1. P4mm BaTiO3(100) on P42/m PdS(001): r2SCAN+rVV10 work of separation per unit area 1.03 J/m^2, minimum atom–atom distance between film and substrate 2.06 Å, interface dipole barrier -0.928 eV
2. Sr0.5Ca0.5Zr0.75Hf0.25O3/SrTi0.75Ge0.25O3 heterostructure, strained to Ba0.5Pb0.5TiO3 (001): a dielectric-dependent hybrid + SOC (remark: this method failed a lab check: barrier for electrons) electron barrier from Sr0.5Ca0.5Zr0.75Hf0.25O3 into SrTi0.75Ge0.25O3 -1.80 eV